DFT results

Crystal  Symmetry  System  Functional  Remark  Workfunction [eV]
MoRu2  P63/mmc  (0001) surface, 19.6 Å film  r2SCAN meta-GGA  -  4.56
MnCrSe4  -  freestanding sheet  r2SCAN+rVV10  -  5.93
SnGe4C  Cm  (010) surface, 5.7 Å film  DFT (PBEsol)  -  4.77
ZnRhRuTi(110)  F-43m  8.5 Å slab  r2SCAN meta-GGA  -  4.51
Y4Al2O  I4/mmm  (100) surface, 9.1 Å film  r2SCAN meta-GGA  -  2.95
Ni3ZnAl2  P4/mmm  (110) surface, 4.1 Å film  HISS  doubtful  4.65
Al4CuIr2(10-11)  R-3m  10.8 Å slab  DFT (PBEsol)  -  4.28
GaIn2Sr4  -  (10-11) surface slab, slab thickness of about 14 Å, indexed in the ordered cell, Sr atoms nearest the surface replaced with Ba  HSE06 hybrid DFT  -  2.59
ZnMg2Si  -  (010) surface slab, slab thickness of about 8 Å, indexed in the ordered cell, Mg atoms nearest the surface replaced with Cd  HSE06 hybrid DFT  -  4.49
RuNbZrC(11-20)  P-6m2  6.2 Å slab  r2SCAN+SOC  -  3.47
Y3AsS2(100)  Immm  7.9 Å slab  mBEEF  -  2.96
AlZnNi4(100)  C2/m  7.6 Å slab  DFT (PBEsol)  -  4.76
NiPd4Fe4(001)  I4/mmm  3.6 Å slab  HSE06 hybrid DFT  doubtful: the run may have ended in a false, metastable or unconverged electronic or spin state  4.44
Nb4NiInC2  P-6m2  (11-20) surface, 7.8 Å film  DFT (PBEsol)  -  3.70
TaRuSi  Pnma  (010) surface, 7.7 Å film  r2SCAN+SOC  -  4.72
Zn3Cu2Nb(110)  P4/mmm  6.0 Å slab  r2SCAN+SOC  -  4.50
MoNbN(100)  P4/nmm  7.7 Å slab  r2SCAN meta-GGA  -  3.76
W2GeSi3  Immm  (010) surface, 7.9 Å film  DFT (PBEsol)  -  4.43
Al7Ag(11-20)  R-3m  7.2 Å slab  HSEsol  -  4.06
CrCuS2(11-20)  R3m  6.9 Å slab  DFT (PBEsol)  -  4.86
Al2WTi3C2(11-20)  P3m1  7.5 Å slab  HSE03  -  3.38
GaZnCuIr(100)  I-4m2  5.7 Å slab  vdW-DF-C09  -  4.54
AlGaIr2Ca2(001)  C2/c  4.2 Å slab  DFT (PBEsol)  -  3.03
Rh2O3(010)  Pbcn  5.2 Å slab  vdW-DF2  -  5.71